Within DFT-PBEsol, CSn (space group No. 160) is found to have a density of states within about 0.4 eV of the Fermi energy of 0.087 states/eV per atom.

Pb3CdSe2Te2 (space group R3m) was studied in PET-OMat-S (machine-learned potential), where its VRH shear modulus G equals 13.75 GPa, its VRH Young's modulus equals 37.29 GPa, its single-crystal elastic constant C11 equals 60.16 GPa, its single-crystal elastic constant C12 equals 37.24 GPa, its single-crystal elastic constant C13 equals 34.23 GPa and its single-crystal elastic constant C33 equals 56.29 GPa.

Within PBE+D3(BJ), Bi₂S₃Sb₂Te₃ (space group No. 8) is found to have a Te–neighbour distance averaged over the 2 closest atoms of 2.940 angstrom.

Within WC, the (0001) surface of corundum-type V2O3 (space group R-3c) (9.6 Å film) is found to have a work function of 2.85 eV. Experiment gives V2O3 (R-3c) a work function of 4.9 eV (average for clean surface).

Within DFT-PBE, AsGaInSb (space group No. 160) is found to have a formation energy from the elements of -0.13 eV/atom.

B substituting for C (next to 2 Hf and 4 Ta) in Hf3Ta2C5 (space group Immm) (20% B) was studied in DFT-PBEsol, where its length of lattice vector a equals 3.229 angstrom, its cell length b equals 4.566 angstrom, its c equals 16.17 angstrom, its doped-site bond distance d_avg, averaged over the 6 nearest neighbours equals 2.297 angstrom and its relative variation of the volume per atom equals 1.763 %.

Within DFT-PBEsol, the (110) face of NbP (space group No. 109) (t_film = 8.2 Å) is found to have a work function of 4.01 eV.

Within DFT (LDA), the (001) face of B20 MnSi (t_film = 8.9 Å) is found to have a specific surface energy of 2.78 J/m².

Within PET-OMAD-S (machine-learned potential), Bi₃Sb (space group No. 8) is found to have a lowest zone-center optical phonon frequency (negative if imaginary) of 53.33 cm^-1.

Within optB88-vdW, a neutral Sn-on-Cu antisite in CuO₂Sn (space group No. 99) (pure-element reservoirs, 32-atom supercell) (remark: doubtful: it includes the strain energy of another functional's geometry) is found to have a ΔEf of -1.76 eV.

A (110) film of Al₂Pt (~8 Å thick) was studied in DFT-r2SCAN, where its density of states within about 0.2 eV of the Fermi energy equals 0.406 states/eV per atom.

Within DFT-PBE, a Hf substitutional on Zr in ordered Zr₀.₅Ti₀.₅Si (space group No. 31) (doped with 25% hafnium) is found to have a length of lattice vector a of 3.724 angstrom, a cell length b of 6.756 angstrom, a c of 5.175 angstrom, a doped-site bond distance d_avg, averaged over the 7 nearest neighbours of 2.767 angstrom and a relative variation of the volume per atom of -0.488 %.